First-principles data

ScRh contact to c-BN(110)
functional: r²SCAN with HSE06 band edges
remark: this method failed its lab check
n-type barrier height: 2.84 eV
p-type barrier height: 2.94 eV

film of Rh(100) [Fm-3m] on SrZrO3(010) [Pnma]
functional: r²SCAN+rVV10 with HSE06 band edges
remark: this method failed a lab check: a barrier's change between two metals on one substrate
n-type barrier height: 2.37 eV
p-type barrier height: 2.93 eV

monolayer antimonene contacted by PdTe2
functional: r²SCAN+rVV10 with HSE06 band edges
remark: this method failed a lab check: a barrier's change between two contacts, against spectra
n-type barrier height: 0.906 eV
p-type barrier height: 0.564 eV

Zr2Ga contact to BAs(001)
functional: r²SCAN with HSE06 band edges
remark: this method failed its lab check
n-type barrier height: 1.30 eV
p-type barrier height: 0.46 eV